Computed values

DFT (PBEsol) predicts that Ca2Ni6SnC [R-3m] has a density of states within about 0.2 eV of the Fermi energy of 0.512 states/eV per atom.

HISS gives Cu₆BiSn [P6̄m2] a density of states within about 0.2 eV of the Fermi energy of 0.186 states/eV per atom.

PBEsol+SOC predicts that PtCo₂PdNi₄ [Pmmm] has a density of states within about 0.2 eV of the Fermi energy of 1.442 states/eV per atom, a maximum spin magnetic moment on a single atom of 1.771 μB and a largest single-atom μ_orb (magnitude) of 0.105 μB.

OFR2 gives TaSi₂ (tantalum disilicide) [C2/m] a density of states within about 0.2 eV of the Fermi energy of 0.559 states/eV per atom.

DFT (PBEsol) gives Sn₄HgSe₅ [I4/mmm] a density of states within about 0.2 eV of the Fermi energy of 0.252 states/eV per atom.

r²SCAN+rVV10 predicts that Rh₂Pd₃ [R3̄m] (pressure: 4 GPa) has a density of states within about 0.2 eV of the Fermi energy of 1.648 states/eV per atom.

SCAN gives SnCd₃SSe₃ [I4mm] a density of states within about 0.2 eV of the Fermi energy of 0.128 states/eV per atom.

r2SCAN meta-GGA predicts that AlTa₃C₄ [C2/m] has a density of states within about 0.2 eV of the Fermi energy of 0.232 states/eV per atom.

r2SCAN meta-GGA predicts that Zr₄PbC₂Se [P6̄m2] (using the Zr₄SnC₂Se cell parameters) has a density of states within about 0.2 eV of the Fermi energy of 0.332 states/eV per atom, an isotropic shear modulus μ (Hill approximation) of 93.96 GPa, an isotropic Young's modulus in the Voigt–Reuss–Hill (VRH) scheme of 232.8 GPa, an elastic constant C11 of 266.7 GPa, an elastic constant C12 of 84.98 GPa and an elastic constant C13 of 90.77 GPa.

DFT (PBEsol) gives YMn₂Al₂ [I4/mmm] (remark: not the ground state) a density of states within about 0.2 eV of the Fermi energy of 0.892 states/eV per atom, a spin polarization near the Fermi level of -33.26 %, a maximum spin magnetic moment on a single atom of 2.511 μB, a MAE (positive for easy axis) of 0.135 meV atom⁻¹, a MAE density (easy axis if positive) of 1.256 MJ/m³ and an orbital part of the moment on the most strongly magnetic element of 0.017 μB.

r2SCAN meta-GGA predicts that CaAg₄P₂ [R3̄m] has a density of states within about 0.2 eV of the Fermi energy of 0.076 states/eV per atom.

OFR2 predicts that Mg2Sc2Hf [I4/mmm] has a density of states within about 0.2 eV of the Fermi energy of 0.793 states/eV per atom.

HISS gives TiTa₅Ge₃ [R3] (ε_biax = +0.8% in the (0001) plane) a density of states within about 0.2 eV of the Fermi energy of 0.323 states/eV per atom, a ΔE vs. the undeformed cell of 1.015 meV atom⁻¹ and a direction-averaged in-plane stress σip (positive for tension) of 1.230 GPa.

r²SCAN-L gives Ca5Mg4Al [P4/mmm] a density of states within about 0.2 eV of the Fermi energy of 0.731 states/eV per atom.

HSE06 hybrid DFT gives MoInO₂ [R3̄m] a density of states within about 0.2 eV of the Fermi energy of 0.294 states/eV per atom and an average Fermi velocity of 8.174 10⁵ m/s.

r2SCAN meta-GGA gives Co₃GaAl₂In [C2/m] a density of states within about 0.2 eV of the Fermi energy of 0.397 states/eV per atom, a spin polarization near the Fermi level of 25.74 % and a maximum spin magnetic moment on a single atom of 0.484 μB.